Calculated properties

At the r²SCAN+rVV10 level, HCOOH on TiN(111) with the next N layer replaced by a full layer of O (molecular adsorption, coverage 1.08 nm⁻²) (remark: an idealized termination; at best metastable, as a reacted form is lower in r2SCAN+rVV10; a bond of the surface opens) shows a minimum O-Ti distance between adsorbate O and surface Ti of 2.00 Å, a shortest H···O hydrogen-bond distance in O-H···O, adsorbate as donor of 1.57 Å, a maximum change in C–O bond length upon adsorption of -0.065 Å, a maximum change in O–H bond length upon adsorption of 0.056 Å and a maximum change in C–H bond length upon adsorption of -0.007 Å.